With rVV10, we obtain for Au1 Br1 I3 Sc1 (P1) a ρ_calc of 5.092 g/cc, a mean nearest-neighbour distance of 2.591 Å, an a-axis lattice constant of 5.965 Å, a b lattice parameter of 6.433 Å, a length of lattice vector c of 7.300 Å and an average distance from the Sc site to its 4 nearest neighbors of 2.706 Å. Calculations on tetragonal SrHfO3 (+1.5% axial strain in the [110] direction) with DFT (LDA) yield an atomic volume of 13.2 Å³/atom.